DFT results

CaPtSi<sub>3</sub> (I4mm, no. 107) by DFT-r2SCAN -> formation energy -0.68 eV/atom
O<sub>7</sub>Ta<sub>2</sub>Ti (I-4m2, no. 119) by DFT-r2SCAN -> calculated band gap 2.11 eV
B<sub>4</sub>Ba<sub>2</sub>Rh<sub>5</sub> (40-1) (C2/m, no. 12) by DFT-r2SCAN -> surface energy 1.00 J/m2
tantalum oxynitride (100) (Pca2<sub>1</sub>, no. 29) by DFT-r2SCAN -> surface energy 1.65 J/m2
Hf4OS (P63/mmc), (0001) surface by DFT-r2SCAN -> work function 3.94 eV
lithium metaborate (Pna2<sub>1</sub>, no. 33), H at an interstitial site by DFT-r2SCAN -> volume that one added H atom takes up 10.9 Å³, change of the cell's net moment with one H atom added 1 μB
β-lithium orthovanadate by DFT-r2SCAN -> net magnetic moment 0.00 μB/atom
CaCl<sub>3</sub>In (Cmcm, no. 63) by DFT-r2SCAN -> formation energy -2.04 eV/atom
Cu<sub>2</sub>Sn<sub>2</sub>U (P4/nmm, no. 129) by DFT-r2SCAN -> density 9.71 g/cm³, energy above competing phases 25 meV/atom, cohesive energy 4.12 eV/atom, states at Fermi level 0.55 per eV per atom
BP incorporating 40% BAs and 10^18.5 beryllium atoms per cm³, grown at 900 °C with anion share 0 under a hydrogen pressure of 10^−3 bar and subsequently heat-treated at 575 °C by VASP (PBEsol with hybrid band edges) (remark: in holes, at the solubility limit) -> log10 of the doping limit per cm³ 18.50
Pt<sub>3</sub>Th<sub>7</sub> (0001) (P6<sub>3</sub>mc, no. 186) by r²SCAN+rVV10 -> surface energy 1.53 J/m2
BaPtZn (001) (P4/nmm, no. 129) by DFT-r2SCAN -> surface energy 0.26 J/m2
Cu<sub>2</sub>InLa (Fm-3m, no. 225) by DFT-PBE -> net magnetic moment 0.00 μB/atom
GaO<sub>6</sub>TaTi (P4<sub>2</sub>nm, no. 102) by PBE+D3 -> volume 10.8 Å³/atom
A15 triniobium aluminide (211) (Pm-3n, no. 223) by DFT-PBE -> surface energy 1.98 J/m2
Cs2S (P-3m1) by HSE06+D3 -> net magnetic moment 0.00 μB/atom
MgCu2-type SrAl2 (Fd-3m), (311) surface by DFT-PBE -> surface energy 0.78 J/m2
thallium ejected from its lattice site in GaSb under an applied strain of +2.5% by PBEsol with the dimer method -> barrier against return 0.433 eV
Ba<sub>2</sub>CuRh<sub>3</sub> (R-3m, no. 166) by DFT-r2SCAN -> calculated band gap 0.00 eV
Fe<sub>2</sub>Si<sub>2</sub>Tb (I4/mmm, no. 139) by DFT-PBEsol -> density 7.48 g/cm³, states at Fermi level 0.86 per eV per atom
KPt<sub>3</sub>Si (Pm-3m, no. 221) by r²SCAN+rVV10 -> formation energy -0.02 eV/atom
Pd<sub>3</sub>Ra (R-3m, no. 166) by DFT-r2SCAN (remark: the magnetic order is undecided) -> largest atomic moment 0.15 μB, magnetisation 0.04 T, size of the spin polarisation at Fermi level 27 %, lead of parallel spins over the best other order 2 meV per magnetic atom
orthorhombic ThIF3 (Pnma) by DFT-HSE06 -> calculated least direct gap 3.93 eV
Ni<sub>2</sub>Si<sub>2</sub>Th (103) (I4/mmm, no. 139) by RPBE -> adsorption energy of whole N2 in RPBE -0.26 eV